DFT results

hexagonal ZnIn$_{2}$S$_{4}$ (space group P$\bar{3}$m1) | HSE (remark: or more) | HSE06-calculated hole mass m$_{h}$ along the highest-mass direction 50 m₀
Si$_{16}$BC$_{14}$N (space group Pmm2), carriers: holes | HSE (remark: or more) | HSE06-calculated hole mass m$_{h}$ along the highest-mass direction 50 m₀
ZrNbVWO$_{10}$ (space group P2), carriers: holes | HSE (remark: or more) | HSE06-calculated hole mass m$_{h}$ along the highest-mass direction 50 m₀
AlSi3C3N (space group R3m) | HSE (remark: or more) | HSE06-calculated hole mass m$_{h}$ along the highest-mass direction 50 m₀
GeS$_{2}$ (space group P4$_{2}$/nmc) | HSE (remark: or more) | HSE06-calculated hole mass m$_{h}$ along the highest-mass direction 50 m₀